Simulation summary

Calculations on gaseous Cu(NH2)2 (name: diamidocopper) with B2GP-PLYP-D3(BJ)//ωB97X-D3(BJ) (remark: not checked against measurements; the double hybrid and the other functionals disagree) yield an IP_vert of 7.29 eV, a VEA of 2.25 eV and an adiabatic electron affinity EA_ad of 2.56 eV. With PBE0-D3(BJ)//ωB97X-D3(BJ), we obtain for gaseous RuOI2 (name: diiodooxoruthenium) (remark: not checked against measurements; a ground state's spin is unsure) an IP_vert of 8.75 eV, an IP_ad of 8.78 eV and an adiabatic electron affinity EA_ad of 3.08 eV. Calculations on gaseous GeF4(NCMe) (name: (acetonitrile)tetrafluorogermanium) with ωB97M-V//ωB97X-D3(BJ) (remark: not checked against measurements) yield an IP_vert of 13.34 eV, an adiabatic ionisation energy (cation relaxes to weakly associated fragments) of 11.83 eV, an adiabatic EA (anion relaxes to weakly associated fragments) of 1.74 eV and a vertical electron detachment energy of the weakly bound anionic fragment complex of 4.28 eV. With r2SCAN-D4//ωB97X-D3(BJ), we obtain for gaseous MoCl4(OMe) (name: tetrachloro(methoxo)molybdenum) (remark: not checked against measurements) an IP_vert of 8.46 eV, an IP_ad of 8.23 eV, a VEA of 2.81 eV, an adiabatic electron affinity EA_ad of 3.37 eV and a VDE (anion) of 3.53 eV. With PBE0-D3(BJ)//ωB97X-D3(BJ), we obtain for gaseous Ti(tBu)Cl3 (name: (tert-butyl)trichlorotitanium) (remark: not checked against measurements) an IP_vert of 9.07 eV, a VEA of 1.66 eV, an adiabatic electron affinity EA_ad of 2.16 eV and a VDE (anion) of 2.54 eV. With CCSD(T)//ωB97X-D3(BJ), we obtain for gaseous Ir(OAc) (name: (acetato)iridium) (remark: not checked against measurements; a ground state's spin is unsure; not a one-electron transition, so may not be a spectrum's first strong band) an IP_vert of 8.08 eV. With B2GP-PLYP-D3(BJ)//ωB97X-D3(BJ), we obtain for gaseous GeH2(NH2)2 (name: diaminogermane) (remark: not checked against measurements) an IP_vert of 9.58 eV and an IP_ad of 8.64 eV. Calculations on gaseous Ni(CO)3(PF3) (name: tricarbonyl(trifluorophosphine)nickel) with r2SCAN-D4//ωB97X-D3(BJ) (remark: not checked against measurements; the double hybrid and the other functionals disagree) yield an IP_vert of 9.11 eV and an IP_ad of 8.77 eV. Calculations on gaseous AlMeCl2 (name: dichloro(methyl)aluminium) with B2GP-PLYP-D3(BJ)//ωB97X-D3(BJ) yield an IP_vert of 11.18 eV and an IP_ad of 10.17 eV. With B2GP-PLYP-D3(BJ)//ωB97X-D3(BJ), we obtain for gaseous P(NCO)3 (name: tris(isocyanato)phosphine) (remark: not checked against measurements) an IP_vert of 9.72 eV, an IP_ad of 9.01 eV, an adiabatic electron affinity EA_ad of 0.69 eV and a VDE (anion) of 3.12 eV. With B2GP-PLYP-D3(BJ)//ωB97X-D3(BJ), we obtain for gaseous InH2Cl (name: chlorodihydridoindium) (remark: not checked against measurements) an IP_vert of 10.72 eV, an IP_ad of 10.07 eV, a VEA of 0.40 eV, an adiabatic electron affinity EA_ad of 1.01 eV and a VDE (anion) of 1.93 eV. With ωB97M-V//ωB97X-D3(BJ), we obtain for gaseous AlCl2(OtBu) (name: (tert-butoxo)dichloroaluminium) (remark: not checked against measurements) an IP_vert of 10.52 eV, an IP_ad of 9.64 eV, an adiabatic electron affinity EA_ad of 0.79 eV and a VDE (anion) of 2.18 eV.